{"compound": "dissociation of adsorbed AlH₂(N(CH₃)₃) into adsorbed AlH(N(CH₃)₃) and an adsorbed H atom on the (111) surface of Cu", "method": "optB88-vdW//rev-vdW-DF2", "remark": "the same calculation in rev-vdW-DF2 missed its lab check", "forward barrier Ea,fwd, referenced to the adsorbed reactant [eV]": 0.17}
{"compound": "the gas-phase dissociative electron attachment e⁻ + PH2(OEt) → PH2 + OEt⁻", "method": "CCSD(T)//ωB97X-D3(BJ)", "remark": "not checked against measurements", "thermodynamic threshold energy at 0 K [eV]": 1.73}
{"compound": "c-C5H5(a) → c-[CCHCHCHCH](a) + H(a) on RuAl(100) (Al-terminated)", "method": "rev-vdW-DF2", "carbon-hydrogen distance in the activated complex (bond being broken) [Å]": 1.29, "modulus of the imaginary harmonic frequency of the transition structure on a rigid slab [cm⁻¹]": 401, "net atomic Bader charges summed over the adsorbate in the transition state [e]": -1.20, "zero-point vibrational energy correction to the forward reaction barrier [eV]": -0.16}
{"compound": "silicon-I", "system": "complex formed by Pt on a lattice site and interstitial C, charge -1, spin 1/2, about Cs symmetry, nucleus: Pt with 5 Si at 2.35 to 2.51 Å, part of the defect, 3.47 Å from the atom with the most spin", "method": "HSE06", "net unpaired spin inside the atomic Voronoi polyhedron [electrons]": 0.002, "integrated p spin density inside the atomic PAW sphere [electrons]": 0.001, "d-orbital spin population in the atom's PAW sphere [electrons]": -0.005}
{"compound": "reactant complex of the gas-phase reaction Ru(C2H5)Cp(CO) + Si(OH)3(Si(OH)3) → Ru(Si(OH)3)2(C2H5)Cp(CO)", "system": "singlet; second reactant: a molecular model of an oxygen vacancy, which is an Si-Si bond; surface modeled: silica", "method": "ωB97X-D3(BJ)", "entropy minus the summed entropies of the isolated reactants, all at 1 bar and 298 K [J/(mol K)]": -193.5, "net Hirshfeld charge on the first reactant moiety [e]": 0.10}
{"compound": "amorphous In-Zn mixed oxide with a molar In-to-Zn ratio of 5:1", "system": "O atom (bonded to 2 In and 1 Zn; 2.75 Å from the defect) at an O vacancy (charge 0; the missing O was bonded to 1 In and 2 Zn; nearest metals In at 1.7 Å, Zn at 1.7 Å, Zn at 2.6 Å, In at 3.5 Å and In at 3.6 Å)", "method": "r²SCAN", "remark": "not checked against measurements; a learned potential made the glass; with the core hole its sign may differ", "O 1s binding energy shift without final-state effects, relative to the O average in the defect-free film [eV]": -0.37, "defect-induced initial-state shift in the O 1s binding energy of the same atom [eV]": 0.03}
{"compound": "zinc-blende Si₀.₅Ge₀.₅", "system": "complex formed by interstitial F and interstitial H, an ordered alloy, charge 0, C3v symmetry, local vibrational mode: the highest of 5, mainly a stretch of Ge-H", "method": "r²SCAN", "remark": "rough, as the stretch pulls hard on its neighbours", "change in harmonic wavenumber upon deuteration at the defect's H site [cm⁻¹]": -576.3, "harmonic frequency ratio r = ω(H)/ω(D) for deuterium substitution of the defect's hydrogen": 1.409}
{"compound": "hexagonal cobalt (Co)", "space_group": "P6₃/mmc", "system": "(0001) cleavage with Cd replacing Co atoms at the fracture plane, 4.78 Cd atoms/nm² (1 per 4 primitive surface cells), charge-neutral supercell, cleaved between atomic layers 1.98 Å apart", "method": "PBEsol", "traction at a rigid opening displacement of 0.25 Å [GPa]": 24.6, "traction at a rigid opening displacement of 0.45 Å [GPa]": 30.4, "traction at a rigid opening displacement of 0.53 Å [GPa]": 30.8, "traction at a rigid opening displacement of 0.65 Å [GPa]": 30.0, "traction at a rigid opening displacement of 0.9 Å [GPa]": 25.5, "traction at a rigid opening displacement of 1.4 Å [GPa]": 15.0}
{"compound": "the aqueous half-reaction [VOCl2(OH)(H2O)2] + H⁺ + e⁻ ⇌ [VOCl2(H2O)3]", "method": "r2SCAN-D4/SMD//B3LYP-D4 with 12 explicit outer waters", "remark": "the method's mean absolute error on like measurements is 0.30 V; a species may have a lower form", "standard reduction potential vs. SHE [V]": 0.75}
{"compound": "gas-phase reaction TaF5(PH3) → TaF5 + PH3", "method": "ωB97M-V//PBE0-D3(BJ)", "remark": "not checked against measurements", "bond dissociation energy at 298 K (as an enthalpy) [kJ mol⁻¹]": 54.5, "reaction free energy at 298 K and 1 bar [kJ mol⁻¹]": 19, "reaction free energy at 500 K and 1 bar [kJ mol⁻¹]": -7, "reaction free energy at 700 K and 1 bar [kJ mol⁻¹]": -32}
{"compound": "solid ZnCl₂", "space_group": "Pna21", "system": "etch reaction ZnCl2(s) + 2 HCOOH(g) → Zn(HCOO)2(g) + 2 HCl(g)", "method": "rev-vdW-DF2//r2SCAN+rVV10", "remark": "only r2SCAN+rVV10 has a lab check's verdict", "energy change of the overall reaction per etched atom [eV]": 2.17}
{"compound": "non-crystalline Si₄O₅N₂", "system": "one He atom, lowest-energy site in one cell, centered 2.86 Å from the nearest atom of the pristine glass, shortest contact He–O 2.87 Å", "method": "r2SCAN+rVV10", "remark": "not checked against measurements; a learned potential made the glass", "energy of solution from the gas phase (negative if energetically favourable) [eV]": -0.04, "ZPE correction to E_sol [eV]": 0.02}
{"compound": "lithium–arsenic neutral-atom pair in isolation", "system": "lowest-energy state found, separate α and β spatial orbitals", "method": "scalar-relativistic r2SCAN", "expectation value of the total spin-squared operator S² at r = 0.35 Å": 0.00, "expectation value of the total spin-squared operator S² at r = 0.4 Å": 0.00, "expectation value of the total spin-squared operator S² at r = 0.45 Å": 0.00, "expectation value of the total spin-squared operator S² at r = 0.5 Å": 0.00, "expectation value of the total spin-squared operator S² at r = 0.6 Å": 0.00, "expectation value of the total spin-squared operator S² at r = 0.7 Å": 0.00}
{"compound": "the aqueous cleavage of the Si-O bond of Si(OH)2F-OSiH3 (a cluster model of SiO2) by H2O2 (keeping its O-O bond)", "system": "3 further explicit waters, etchant at 1 mol/L, associative path", "method": "DLPNO-CCSD(T)/CBS//B3LYP-D4 plus ωB97M-V/SMD solvation", "remark": "this method missed its lab check", "complexation free energy at 25 °C (reactant complex minus separated reactants) [kJ mol⁻¹]": 21.5, "Gibbs free energy at 25 °C of adduct intermediate Int1 referenced to the infinitely separated reactants [kJ mol⁻¹]": 68.9, "G(TS2) − G(separated reactants) for H transfer at 25 °C [kJ mol⁻¹]": 90.2, "second-intermediate free energy referenced to the free reactants (adduct, 25 °C) [kJ mol⁻¹]": 82.2, "free energy of the third transition state (Si-O bond breaking) with respect to the isolated reactants at 25 °C [kJ mol⁻¹]": 86.0, "relative free energy of the product complex (PC) at 25 °C, with the sum of the isolated reactants set to zero [kJ mol⁻¹]": 52.0}
{"compound": "SiH₄ adsorbate on a clean TiO₂(001) substrate (anatase phase)", "system": "molecularly adsorbed at 0.78 per nm²", "method": "HSE06-D3//r2SCAN+rVV10", "remark": "not checked against measurements; the real surface's reconstruction is left out; at best metastable, as a reacted form is lower in r2SCAN+rVV10", "adsorption energy (negative if bound) [eV]": -1.41}
{"compound": "iridium cluster containing 2 atoms, supported on titanium(0001)", "system": "lowest-energy flat-lying configuration", "method": "PBEsol", "remark": "includes a change of the slab's own moment; the program warned about an electronic state; the slab's magnetism may be an artefact", "shortest Ir-Ir distance in the cluster [Å]": 2.87, "closest contact with a surface Ti atom [Å]": 2.31, "Hirshfeld-partitioned net spin moment on the supported cluster [μ_B]": 0.0, "adhesion energy relative to the free cluster frozen in its supported geometry (positive = bound) [eV]": 15.45}